{"compound": "B3CrTa", "space_group": "Cmcm, orthorhombic", "system": "spin polarization neglected", "method": "PBE", "bulk modulus [GPa]": 299}
{"compound": "AlBe4Cu", "space_group": "R-3m, rhombohedral", "method": "r2SCAN", "bulk modulus [GPa]": 131}
{"compound": "Ta5ReRu4", "space_group": "R-3m", "method": "PBE", "bulk modulus [GPa]": 250}
{"compound": "As2La2Rh", "space_group": "P63/mmc, hexagonal", "method": "r2SCAN", "bulk modulus [GPa]": 92}
{"compound": "CoZn", "space_group": "Pm-3m, cubic", "method": "r2SCAN", "bulk modulus [GPa]": 116}
{"compound": "F6SnSr", "space_group": "R-3, rhombohedral", "method": "r2SCAN", "bulk modulus [GPa]": 3}
{"compound": "CuGaLiNi", "space_group": "F-43m, cubic", "method": "r2SCAN", "bulk modulus [GPa]": 118}
{"compound": "Na2O4S", "space_group": "I-42m, tetragonal", "method": "PBE", "bulk modulus [GPa]": 30, "experiment": "Na2O4S (thenardite, Fddd): bulk modulus 43.4 GPa (single crystal, 298 K, adiabatic)"}
{"compound": "Os2HfIn", "space_group": "Fm-3m", "method": "r2SCAN", "bulk modulus [GPa]": 226}
{"compound": "BCoO3", "space_group": "R-3c, rhombohedral", "method": "r2SCAN+U", "bulk modulus [GPa]": 241}
{"compound": "Fe2PrSi2", "space_group": "I4/mmm, tetragonal", "method": "PBE", "bulk modulus [GPa]": 123}
{"compound": "TaVW2B6", "space_group": "Amm2", "method": "r2SCAN", "bulk modulus [GPa]": 328}